Simulation summary

We ran r2SCAN+rVV10 on amorphous Ti60Ta21Nb19 oxide (remark: a learned potential made the glass; this method failed its lab check; its conductivities tend to be low) and found that its κ_AF at 100 K is 0.453 W/m-K, its κ_AF at 150 K is 0.649 W/m-K, its κ_AF at 200 K is 0.790 W/m-K, its κ_AF at 250 K is 0.893 W/m-K, its κ_AF at 400 K is 1.07 W/m-K and its κ_AF at 500 K is 1.12 W/m-K.
We ran r2SCAN+rVV10 on amorphous Si62B38 oxide (remark: a learned potential made the glass) and found that its mean Born charge of B is 2.25 e, its mean Born charge of O is -1.57 e and its mean Born charge of Si is 3.21 e.